Fe₄IrCoGe₂ (#115) was studied in rVV10, where its magnetic moment equals 1.23 μB per atom.
langasite Ba₃Fe₃Si₂TaO₁₄ (magnetic moments in a 120° arrangement) was studied in PBEsol+U, where its magnetic moment equals 0.00 μB per atom.
Within r²SCAN, FeCo₃Ni₁₂ (#123) is found to have a magnetic moment of 1.08 μB per atom.
Within HISS, Ni3Ag (Pmm2) (remark: doubtful: the cell isn't fully relaxed) is found to have a magnetic moment of 0.75 μB per atom.
HfZrTi2Mn2Ru2 (P-4m2) was studied in r²SCAN (remark: doubtful), where its magnetic moment equals 0.17 μB per atom.
Within r2SCAN+D3(BJ), VTeS (#10) (ferromagnetic (001) planes stacked antiferromagnetically) is found to have a magnetic moment of 0.00 μB per atom.
Within HSE06, AgMnTe2 (R3m) (remark: not the ground state) is found to have a magnetic moment of 1.00 μB per atom.
Within PBEsol, CsCl-type CoSi (Pm-3m) (-0.8% uniaxial strain along [001]) is found to have a magnetic moment of 0.24 μB per atom.